Computed values

r2SCAN+D4 predicts that a neutral boron monovacancy (V_B) in BO4Sb (I-4) (24-atom host supercell, chemical potentials taken from the elemental phases) (remark: doubtful: it includes the strain energy of another functional's geometry) has an energy of formation of 11.01 eV.

DFT-LDA predicts that a neutral oxygen interstitial (O_i) in ordered Sn0.75Si0.25O2 (Cmmm) (24-atom host supercell, chemical potentials taken from the elemental phases) (remark: doubtful: it includes the strain energy of another functional's geometry) has an energy of formation of 1.50 eV.

SevenNet-l3i5+D3(BJ) (machine-learned potential) gives neutral tin on the silicon site (Sn_Si) (site 1 of 3) in ordered Sn0.25Si0.75C (P3m1) (32-atom host supercell, chemical potentials taken from the elemental phases) an energy of formation of 2.46 eV.

DFT (PBE) gives a neutral copper interstitial (Cu_i) in hcp copper (36-atom host supercell, chemical potentials taken from the elemental phases) (remark: doubtful) an energy of formation of 3.76 eV.

PW91 gives a neutral S interstitial in WMoS4 (P-6m2) (24-atom cell, from the pure elements) (remark: doubtful: it includes the strain energy of another functional's geometry) an energy of formation of 3.06 eV.

DFT (PBE) predicts that a neutral zinc interstitial (Zn_i) in ScSiZn (P-6m2) (36-atom host supercell, chemical potentials taken from the elemental phases) (remark: doubtful) has an energy of formation of 1.80 eV.

DFT-LDA gives a neutral S interstitial in Hg2STe (P63mc) (32-atom cell, from the pure elements) (remark: doubtful: it includes the strain energy of another functional's geometry) an energy of formation of 1.46 eV.

DFT (PBE) predicts that a neutral Sb vacancy in Y4Bi3Sb (Pm-3m) (32-atom cell, from the pure elements) has an energy of formation of 3.22 eV.

PET-OMat-S (machine-learned potential) predicts that neutral copper on the sulfur site (Cu_S) (next to 1 Al and 3 Cr) in AlCr4CuS8 (I-4m2) (28-atom host supercell, chemical potentials taken from the elemental phases) has an energy of formation of 3.80 eV.

DFT (PBEsol) predicts that a neutral In vacancy (site 2 of 3) in In3GaP4 (P1) (32-atom cell, from the pure elements) has an energy of formation of 4.07 eV.

PET-OMAD-S (machine-learned potential) gives a neutral germanium monovacancy (V_Ge) in rhombohedral germanium monotelluride (32-atom supercell at -1.5% equibiaxial strain parallel to (0001), Ge-rich growth conditions) an energy of formation of 0.40 eV.

SevenNet-0 (machine-learned potential) gives neutral germanium on the silicon site (Ge_Si) (site 2 of 5) in Ge2Si5 (C2/m) (Si-rich limit, 42-atom supercell) an energy of formation of 0.00 eV.

PBE+rVV10L gives the neutral hydrogen interstitial (H_i) in AlCu2GaO4 (C2/m) (32-atom supercell at +2.4% equibiaxial strain parallel to (10-10), pure elements as reservoirs) (remark: doubtful: it includes the strain energy of another functional's geometry) an energy of formation of 0.79 eV.

MACE-MPA-0 (machine-learned potential) predicts that a neutral lithium monovacancy (V_Li) (site 2 of 2) in BiLi2NbO6 (R3) (40-atom host supercell, chemical potentials taken from the elemental phases) has an energy of formation of 4.46 eV.

DFT (PBE) gives a neutral Ge-on-S antisite in Ge2STe (Pm) (32-atom cell, from the pure elements) (remark: doubtful: it includes the strain energy of another functional's geometry) an energy of formation of 1.29 eV.

PET-MAD-S 1.6 (machine-learned potential) gives a neutral selenium monovacancy (V_Se) in BiSeTeTl (R3m) (28-atom host supercell, chemical potentials taken from the elemental phases) an energy of formation of 2.16 eV.

PET-OMat-S+D3(BJ) (machine-learned potential) gives a neutral gallium monovacancy (V_Ga) (next to 2 As and 2 P) in Al3As2Ga2P3 (Cm) (30-atom host supercell, chemical potentials taken from the elemental phases) an energy of formation of 3.97 eV.

PET-OMat-S (machine-learned potential) predicts that neutral indium on the zinc site (In_Zn) in 3R-ZIS (28-atom host supercell, chemical potentials taken from the elemental phases) (remark: doubtful: it includes the strain energy of another functional's geometry) has an energy of formation of 0.02 eV.

DFT (PBE) predicts that a neutral Sb vacancy in In2AlAs2Sb (Imm2) (30-atom cell, from the pure elements) has an energy of formation of 2.26 eV.

SevenNet-0 (machine-learned potential) gives a neutral oxygen monovacancy (V_O) (site 2 of 2) in ordered Ga0.5Al1.5O3 (R3) (40-atom host supercell, chemical potentials taken from the elemental phases) an energy of formation of 7.13 eV.

MACE-MPA-0+D3(BJ) (machine-learned potential) predicts that a neutral sodium monovacancy (V_Na) in LiNaNbO6Ta (R3) (40-atom host supercell, chemical potentials taken from the elemental phases) has an energy of formation of 3.75 eV.

SevenNet-l3i5+D3(BJ) (machine-learned potential) gives the neutral fluorine interstitial (F_i) in CdMgO3Zn (P21/m) (24-atom host supercell, chemical potentials taken from the elemental phases) (remark: doubtful: the cell, or its vacuum, may be too small for this result) an energy of formation of 0.75 eV.

MACE-MPA-0 (machine-learned potential) gives a neutral oxygen monovacancy (V_O) in La2O6TiZn (R-3) (30-atom host supercell, chemical potentials taken from the elemental phases) an energy of formation of 5.27 eV.

DFT (PBE) gives neutral antimony on the scandium site (Sb_Sc) in half-Heusler NiSbSc (48-atom host supercell, chemical potentials taken from the elemental phases) (remark: doubtful: it includes the strain energy of another functional's geometry) an energy of formation of 3.52 eV.

DFT (PBEsol) gives neutral selenium on the sulfur site (Se_S) (site 3 of 3) in Pb6S5Se (P2/m) (24-atom host supercell, chemical potentials taken from the elemental phases) an energy of formation of 0.06 eV.

DFT (PBEsol) predicts that neutral boron on the arsenic site (B_As) in wurtzite boron arsenide (P63mc) (As-rich limit, 36-atom supercell) (remark: doubtful: it includes the strain energy of another functional's geometry) has an energy of formation of 2.62 eV.

DFT-LDA predicts that neutral selenium on the mercury site (Se_Hg) (next to 1 S and 3 Se) in Cd4Hg2SSe5 (P3m1) (36-atom host supercell, chemical potentials taken from the elemental phases) (remark: doubtful: it includes the strain energy of another functional's geometry) has an energy of formation of 1.62 eV.

r2SCAN+D3(BJ)-ATM gives neutral magnesium on the scandium site (Mg_Sc) in CsCl-type MgSc (Mg-rich limit, 32-atom supercell) an energy of formation of 0.06 eV.

DFT-LDA gives a neutral oxygen monovacancy (V_O) in anatase-type zirconium dioxide (Zr-rich limit, 30-atom supercell) (remark: doubtful: it includes the strain energy of another functional's geometry) an energy of formation of 1.30 eV.

DFT (PBEsol) predicts that the neutral copper interstitial (Cu_i) in AlLiLu4Se8 (F-43m) (28-atom host supercell, chemical potentials taken from the elemental phases) has an energy of formation of 0.82 eV.

DFT-LDA gives a neutral sulfur monovacancy (V_S) (site 6 of 8) in MoS8WZr2 (P3m1) (36-atom host supercell, chemical potentials taken from the elemental phases) (remark: doubtful: it includes the strain energy of another functional's geometry) an energy of formation of 3.01 eV.

PET-OMat-S (machine-learned potential) predicts that a neutral Ir vacancy in TiIrSi2 (Pmc21) (32-atom cell, from the pure elements) has an energy of formation of 1.37 eV.